Simulation summary

We ran HSE06 hybrid DFT on a (010)-oriented surface of Ba₂In₂Bi₂P in C2/m (film 8.6 angstroms in thickness) and found that its electron work function is 3.75 eV.
When the (100) surface of TaNbIn in I4mm (5.2 Å film) is calculated with HSE06 hybrid DFT, the electron work function is 3.37 eV.
When a (0001)-oriented surface of Mg₄Cu₂Zn in R3̄m (film 21.1 angstroms in thickness) is calculated with N12, the electron work function is 3.06 eV.
When a 2D form of TeSeF in P1̄ (N = 3 layers) is calculated with r2SCAN+D3(BJ), the electron work function is 5.43 eV.
When a (112̄0)-oriented surface of hcp nickel in P6₃/mmc (film 4.9 angstroms in thickness) is calculated with DFT (PBEsol), the electron work function is 4.55 eV. In experiments on Ni (fcc, Fm-3m), the work function is 5 eV (photoelectric).
When a (100)-oriented surface of NbMo in P4/nmm (film 6.8 angstroms in thickness) is calculated with r2SCAN+SOC, the electron work function is 4.57 eV.
We ran HSE06 hybrid DFT on a (112̄0)-oriented surface of Mn₄GaC₂As in P6̄m2 (film 5.8 angstroms in thickness) (remark: doubtful) and found that its electron work function is 4.35 eV.
We ran DFT (PBEsol) on the (101) surface of Mg5Pd4Ni in P4/mmm (11.8 Å film) (remark: doubtful) and found that its electron work function is 3.82 eV.